Simulation summary

crystal  space group  system  theory  result  experiment
rhombohedral LaNiO3  -  -  BLYP  density of states within about 0.4 eV of the Fermi energy 0.360 states/eV per atom; spin polarization near the Fermi level -12.87 %; largest local spin magnetic moment μ_spin 0.253 μB  -
Hf2Pd3PtAu2  C222  -  vdW-DF2  density of states within about 0.4 eV of the Fermi energy 0.360 states/eV per atom; formation energy referenced to the I4/mmm phases of HfPd2Au and HfPt2Au -8.792 meV/atom  -
Au4SnSb  P4mm  -  PBEsol  density of states within about 0.4 eV of the Fermi energy 0.326 states/eV per atom; highest Γ-point phonon frequency of the simulation cell 150.4 1/cm  -
ordered Mg2.5Cd0.5Zn2Sn  I4/mmm  -  PBEsol  density of states within about 0.4 eV of the Fermi energy 0.341 states/eV per atom  -
HfMn3CuZn  R3m  -  r2SCAN  density of states within about 0.4 eV of the Fermi energy 0.885 states/eV per atom; highest Γ-point phonon frequency of the simulation cell 345.9 1/cm; formation energy referenced to the F-43m phases of HfCu4Zn and HfMn4Zn 63.35 meV/atom  -
L10 VPt  -  -  AM05  density of states within about 0.4 eV of the Fermi energy 0.855 states/eV per atom  -
HfIn5Pt4  C2/m  -  HSEsol  density of states within about 0.4 eV of the Fermi energy 0.205 states/eV per atom; formation energy referenced to the P-3m1 phases of Hf3Pt2 and In3Pt2 -61.47 meV/atom  -
ordered NbTe1.25S0.75  Cm  -  rVV10  density of states within about 0.4 eV of the Fermi energy 0.610 states/eV per atom; shear modulus (VRH average) 21.58 GPa; Hill-averaged Young's modulus 53.70 GPa; highest Γ-point phonon frequency of the simulation cell 309.4 1/cm; formation energy referenced to the P-3m1 phases of NbTe2 and NbS2 4.403 meV/atom; VRH Poisson's ratio 0.244  -
Ag2AuCu5  Cmmm  -  LDA  density of states within about 0.4 eV of the Fermi energy 0.295 states/eV per atom  -
Hf3Rh6Zn2Ga  Immm  -  r2SCAN  density of states within about 0.4 eV of the Fermi energy 0.437 states/eV per atom  -
Hf2TaV3C4  C2  -  LDA  density of states within about 0.4 eV of the Fermi energy 0.382 states/eV per atom  -
Ta3W2Mo  Cmmm  -  PBEsol  density of states within about 0.4 eV of the Fermi energy 0.656 states/eV per atom; shear modulus (VRH average) 98.04 GPa; Hill-averaged Young's modulus 260.9 GPa; highest Γ-point phonon frequency of the simulation cell 233.8 1/cm; formation energy referenced to the Cmmm phases of W5Mo and Ta5Mo -111.7 meV/atom; VRH Poisson's ratio 0.331  -
LiPd2Ni9  P-3m1  on the lattice of LiPd2Cu9  r²SCAN+rVV10  density of states within about 0.4 eV of the Fermi energy 0.873 states/eV per atom; spin polarization near the Fermi level -66.57 %; largest local spin magnetic moment μ_spin 0.834 μB  -
GdAg2Si2  I4/mmm  -  mBEEF  density of states within about 0.4 eV of the Fermi energy 0.245 states/eV per atom; largest local spin magnetic moment μ_spin 6.895 μB  -
NbVAu2  P4/mmm  -  r2SCAN  density of states within about 0.4 eV of the Fermi energy 1.010 states/eV per atom; highest Γ-point phonon frequency of the simulation cell 212.1 1/cm; formation energy referenced to the P4/mmm phases of NbAu and VAu 14.10 meV/atom  -
Ba2IrAgN  P4/mmm  -  rev-vdW-DF2  density of states within about 0.4 eV of the Fermi energy 0.403 states/eV per atom  -
La2CuOsSi6  Amm2  -  PBEsol  density of states within about 0.4 eV of the Fermi energy 0.338 states/eV per atom; shear modulus (VRH average) 60.16 GPa; Hill-averaged Young's modulus 153.9 GPa; highest Γ-point phonon frequency of the simulation cell 412.6 1/cm; formation energy referenced to the I4mm phases of LaCuSi3 and LaOsSi3 -21.30 meV/atom; VRH Poisson's ratio 0.279  -
AlTe (aluminum monotelluride)  C2/m  -  PBEsol  density of states within about 0.4 eV of the Fermi energy 0.416 states/eV per atom  -
Ta2TiNi6Al3  Immm  -  HSE06  density of states within about 0.4 eV of the Fermi energy 0.483 states/eV per atom; formation energy referenced to the Fm-3m phases of TiNi2Al and TaNi2Al 3.190 meV/atom  -
ordered ScIn0.5Al1.5As3  Pm  -  r²SCAN+SOC  density of states within about 0.4 eV of the Fermi energy 0.260 states/eV per atom  -
Sr2Mg3Ga  R-3m  -  SCAN  density of states within about 0.4 eV of the Fermi energy 0.656 states/eV per atom  -
L10 MnPd  P4/mmm  +3% uniaxial strain along [001], other dimensions held  r2SCAN  density of states within about 0.4 eV of the Fermi energy 0.334 states/eV per atom; highest Γ-point phonon frequency of the simulation cell 198.3 1/cm; largest local spin magnetic moment μ_spin 4.290 μB; total energy per atom referenced to zero strain 7.418 meV/atom; uniaxial stress σ (positive in tension) 5.103 GPa  unstrained MnPd (CuAuI type, P4/mmm): ordered moment = 4.4 μB (for Mn, 298 K, neutron diffraction)
Pt3Pd3Ag3CdIn2  Cmm2  -  LDA  density of states within about 0.4 eV of the Fermi energy 0.284 states/eV per atom  -
Sc4Au6LiCu  I4mm  -  HSEsol  density of states within about 0.4 eV of the Fermi energy 0.271 states/eV per atom  -